First-principles data

Q: What does r2SCAN give for Sr2Nb2O7 (P21)?
A: The volumetric mass density is 5.17 g/cm³, the energy relative to competing phases is -10 meV per atom and the cohesive energy of the solid is 6.51 eV atom⁻¹.
When Sr2Nb2O7 (Cmc21) is measured, the density is 5.206 g/cm³ (from XRD lattice parameters).

Task: estimate the r2SCAN+U+rVV10 result for CuZr2O5 (P-1, no. 2).
Answer: volumetric mass density 5.91 g/cm³ and energy relative to competing phases 64 meV per atom

Q: What does r2SCAN+rVV10 give for PbSn3O8 (P-3m1, no. 164)?
A: The volumetric mass density is 7.11 g/cm³, the energy relative to competing phases is 232 meV per atom and the cohesive energy of the solid is 4.52 eV atom⁻¹.

Task: estimate the revTPSS result for Sc2NbAlC2 (P6_3/mmc, no. 194).
Answer: volumetric mass density 4.37 g/cm³ and D(EF) 0.42 per eV per atom

Task: estimate the HSE06+D3 result for NiSnGe2As4 (I-42m).
Answer: volumetric mass density 5.83 g/cm³ and energy relative to competing phases 151 meV per atom

Q: What does r2SCAN give for MnV2Te3 (P6_3/mcm, no. 193)?
A: The volumetric mass density is 6.33 g/cm³, the energy relative to competing phases is 24 meV per atom and the cohesive energy of the solid is 3.83 eV atom⁻¹.

Task: estimate the PBEsol result for La4YON4 (C2/m, no. 12).
Answer: volumetric mass density 7.00 g/cm³, energy relative to competing phases 17 meV per atom and D(EF) 0.18 per eV per atom

Q: What does r2SCAN give for MgGa2GeN4 (I-42m, no. 121)?
A: The volumetric mass density is 5.27 g/cm³, the energy relative to competing phases is 24 meV per atom and the cohesive energy of the solid is 4.47 eV atom⁻¹.

Q: What does r2SCAN give for Ru2ZrPb (Fm-3m, no. 225)?
A: The volumetric mass density is 12.03 g/cm³, the energy relative to competing phases is 26 meV per atom and the cohesive energy of the solid is 5.61 eV atom⁻¹.

Q: What does r2SCAN give for Ba6Lu2Al4O15 (P2/c, no. 13)?
A: The volumetric mass density is 6.05 g/cm³, the energy relative to competing phases is -11 meV per atom and the cohesive energy of the solid is 6.21 eV atom⁻¹.

Q: What does r2SCAN give for Pd15Se2 (Pmma, no. 51)?
A: The volumetric mass density is 10.58 g/cm³, the energy relative to competing phases is 28 meV per atom, the cohesive energy of the solid is 3.99 eV atom⁻¹ and the D(EF) is 1.06 per eV per atom.

Task: estimate the r2SCAN result for ScB2C2 (Pbam, no. 55).
Answer: volumetric mass density 3.26 g/cm³, energy relative to competing phases 4 meV per atom, cohesive energy of the solid 6.87 eV atom⁻¹ and D(EF) 0.18 per eV per atom
Experiment gives it a density of 3.35 g/cm³ (from unit cell).

Q: What does r2SCAN give for NbRh5Se (P4/mmm)?
A: The volumetric mass density is 10.80 g/cm³, the energy relative to competing phases is 3 meV per atom, the cohesive energy of the solid is 5.62 eV atom⁻¹ and the D(EF) is 0.70 per eV per atom.

Task: estimate the r2SCAN result for Sc2Nb2F13 (P-1, no. 2).
Answer: volumetric mass density 3.66 g/cm³, energy relative to competing phases 40 meV per atom and cohesive energy of the solid 5.55 eV atom⁻¹

Q: What does r2SCAN give for LiScHf2S6 (P-31m, no. 162)?
A: The volumetric mass density is 4.61 g/cm³, the energy relative to competing phases is 21 meV per atom and the cohesive energy of the solid is 5.48 eV atom⁻¹.

Q: What does r2SCAN+rVV10 give for Ba2P (P63/mmc)?
A: The volumetric mass density is 3.49 g/cm³, the energy relative to competing phases is 143 meV per atom, the cohesive energy of the solid is 3.58 eV atom⁻¹ and the D(EF) is 0.40 per eV per atom.

Task: estimate the r2SCAN+rVV10 result for GdSb12As10PTe36 (Cm, no. 8).
Answer: volumetric mass density 6.14 g/cm³, energy relative to competing phases 33 meV per atom and cohesive energy of the solid 2.81 eV atom⁻¹

Task: estimate the r2SCAN result for ordered Hf0.75Zr0.25C (Pm-3m, no. 221).
Answer: volumetric mass density 11.08 g/cm³, energy relative to competing phases 4 meV per atom, cohesive energy of the solid 7.97 eV atom⁻¹ and D(EF) 0.12 per eV per atom

Task: estimate the r2SCAN+rVV10 result for LiYMo6S8 (P-1, no. 2).
Answer: volumetric mass density 5.54 g/cm³, energy relative to competing phases 26 meV per atom and cohesive energy of the solid 5.26 eV atom⁻¹

Task: estimate the PBEsol result for TaMoC (P-3m1, no. 164).
Answer: volumetric mass density 12.39 g/cm³, energy relative to competing phases 54 meV per atom and D(EF) 0.39 per eV per atom

Q: What does r2SCAN+rVV10 give for PbZr2SnSe2S4 (Pmn2_1, no. 31)?
A: The volumetric mass density is 5.32 g/cm³, the energy relative to competing phases is 18 meV per atom and the cohesive energy of the solid is 4.89 eV atom⁻¹.

Task: estimate the r2SCAN result for Hg2Sc4N3 (P-3m1).
Answer: volumetric mass density 7.75 g/cm³, energy relative to competing phases 15 meV per atom, cohesive energy of the solid 5.05 eV atom⁻¹ and D(EF) 0.28 per eV per atom

Q: What does r2SCAN give for NdSbO4 (neodymium orthoantimonate) (C2/c, no. 15)?
A: The volumetric mass density is 6.82 g/cm³ and the energy relative to competing phases is 39 meV per atom.

Task: estimate the r2SCAN+rVV10 result for Tl2Nb4O11 (C2, no. 5).
Answer: volumetric mass density 6.14 g/cm³, energy relative to competing phases 32 meV per atom and cohesive energy of the solid 6.29 eV atom⁻¹

Q: What does r2SCAN give for KHf2Au3Ga3 (P-6m2, no. 187)?
A: The volumetric mass density is 10.40 g/cm³, the energy relative to competing phases is 24 meV per atom, the cohesive energy of the solid is 4.09 eV atom⁻¹ and the D(EF) is 0.50 per eV per atom.

Q: What does r2SCAN give for SmAg2In (Fm-3m, no. 225)?
A: The volumetric mass density is 9.22 g/cm³, the energy relative to competing phases is -25 meV per atom and the D(EF) is 0.32 per eV per atom.

Task: estimate the r2SCAN result for AlZr3Si2Se2S (Pmmn, no. 59).
Answer: volumetric mass density 5.46 g/cm³, energy relative to competing phases 42 meV per atom, cohesive energy of the solid 5.41 eV atom⁻¹ and D(EF) 0.20 per eV per atom

Task: estimate the r2SCAN+rVV10 result for CsScSe2 (R-3m).
Answer: volumetric mass density 4.85 g/cm³, energy relative to competing phases -28 meV per atom and cohesive energy of the solid 4.46 eV atom⁻¹

Task: estimate the PBEsol result for CaHf4CN4 (R-3m).
Answer: volumetric mass density 11.30 g/cm³, energy relative to competing phases 2 meV per atom and D(EF) 0.20 per eV per atom

Q: What does r2SCAN give for Ga16As15N (I-43m, no. 217)?
A: The volumetric mass density is 5.35 g/cm³ and the cohesive energy of the solid is 3.33 eV atom⁻¹.

Q: What does r2SCAN+U give for Sr3Ru4O16 (P-4)?
A: The volumetric mass density is 4.34 g/cm³, the energy relative to competing phases is 111 meV per atom and the D(EF) is 0.31 per eV per atom.

Q: What does r2SCAN give for Cs2Mg2W3O12 (P213)?
A: The volumetric mass density is 5.41 g/cm³, the energy relative to competing phases is -2 meV per atom and the cohesive energy of the solid is 5.86 eV atom⁻¹.